First-principles data

| compound | space group | theory | result |
|---|---|---|---|
| LaMgPd4Sn2 | R-3m | r²SCAN | states at Fermi level with spin-orbit coupling 0.50 per eV per atom |
| C₇H₁₃NO₂ | No. 2 | r²SCAN+rVV10 | electron density of states mass 3.4 m_e; effective density of conduction states at 300 K 1.6e+20 per cm³; distance to the next conduction band 0.21 eV; hole mass 12 m_e; hole density of states mass 13 m_e; effective density of valence states at 300 K 1.2e+21 per cm³ |
| Ca₂Ni₁₆In | No. 160 | r²SCAN | mean Bader charge (Ca) 1.36 e; mean Bader charge (Ni) -0.20 e; mean Bader charge (In) 0.54 e |
| Ca2Pd3InGe4 | P-4m2 | r²SCAN | energy of formation -0.61 eV/atom |
| Tb₃FeAlS₇ | No. 173 | r²SCAN shifted to the HSE06 gap | refractive index at 589 nm (across c) 2.48; refractive index at 589 nm (along c) 2.52 |
| YCu₄P₂ | No. 136 | r²SCAN | nearest neighbours (Cu–P) 2.32 Å; nearest neighbours (Y–P) 2.88 Å |
| ZnGa5Al4 | C2/m | r²SCAN | electrons per atom (filled shells, Al 3p) 2.0; band centre from the Fermi level (filled shells, Al 3p) -4.68 eV |
| ScNiRuSi₂ | No. 119 | r²SCAN | colour CIELAB (L*) 75; colour CIELAB (a*) 10; colour CIELAB (b*) 5; colour CIELAB (C*) 12 |
| SrLaScO4 | Cmc21 | r²SCAN shifted to the HSE06 gap | onset of direct absorption at 1 per μm 5.72 eV; computed onset above band gap 0.33 eV; onset of direct absorption at 10 per μm 6.07 eV; direct absorption at 589 nm 0.00 per μm; efficiency of an ideal solar cell 0.5 μm thick by direct absorption 0.0 % |
| MgAgAu₂Zn | No. 11 | r²SCAN | interband ε2 (0.5 eV) 129; interband ε2 (0.75 eV) 71; interband ε2 (1 eV) 40; interband ε2 (1.25 eV) 25; interband ε2 (1.5 eV) 18; interband ε2 (2 eV) 12 |
| NaAc₃Mn₂O₉ | No. 164 | r²SCAN+U | volume 12.4 Å³/atom |
| TmNiGe₂ | No. 63 | r²SCAN | field gradient Vzz (Ni) -1.30 ×10²¹ V/m²; field gradient's asymmetry (Ni) 0.39; quadrupole coupling size (Ni) 5.08 MHz; highest NQR line (Ni) 2.60 MHz |
| Sr4InBi8 | Pmm2 | r²SCAN+rVV10 | energy of formation -0.60 eV/atom |
| Ta₆W₃Ru | No. 11 | r²SCAN | field gradient Vzz (Ru) -1.18 ×10²¹ V/m²; field gradient's asymmetry (Ru) 0.59; quadrupole coupling size (Ru) 13.1 MHz; highest NQR line (Ru) 3.72 MHz |
| YRu₂Ge₂B | No. 123 | r²SCAN | absorption of a small sphere in water (400 to 700 nm) 15 μm²/μm³; absorption of a small sphere in water (700 to 1350 nm) 7.1 μm²/μm³ |
| Ba2SrCu3O6 | P4/mmm | r²SCAN+U | nearest neighbours (Cu–O) 1.77 Å; nearest neighbours (Sr–O) 2.59 Å; nearest neighbours (Ba–O) 2.77 Å |
| C₁₄H₆N₂O₄ | No. 2 | r²SCAN+rVV10 | mean electron mass 1.70 m_e |
| Y2RhGeSi | C2/m | r²SCAN | energy of formation -1.00 eV/atom |
| BaSr₂Pt₂ | No. 127 | r²SCAN | permittivity at 633 nm (ε1) 1.5; permittivity at 633 nm (ε2) 13 |
| Y₃Cu₂Zn₄ | No. 12 | r²SCAN | elastic constant (C11) 118 GPa; elastic constant (C12) 64.2 GPa; elastic constant (C13) 47.9 GPa; elastic constant (C22) 135 GPa; elastic constant (C23) 65.7 GPa; elastic constant (C33) 108 GPa |
| W₁₁MoO₃₆ | No. 47 | r²SCAN shifted to the HSE06 gap | computed onset above band gap 1.09 eV; onset of direct absorption at 10 per μm 2.75 eV; direct absorption at 589 nm 0.00 per μm; efficiency of an ideal solar cell 0.5 μm thick by direct absorption 6.0 % |
| La₂RhN₃ | No. 71 | r²SCAN | plasma frequency 3.77 eV; rms Fermi velocity 4.78 ×10⁵ m/s; resistivity times mean free path 19.3 ×10⁻¹⁶ Ω m²; lowest plasma frequency 1.15 eV; highest plasma frequency 6.27 eV; resistivity times mean free path along best axis 7.59 ×10⁻¹⁶ Ω m² |
| CaIr | P63/mmc | r²SCAN | states at the Fermi level per eV per atom of its element (Ca 3d) 0.093; states at the Fermi level per eV per atom of its element (Ir 5d) 0.29 |
| BaCo8P4 | I4/m | r²SCAN | elastic constant (C16) 25.4 GPa |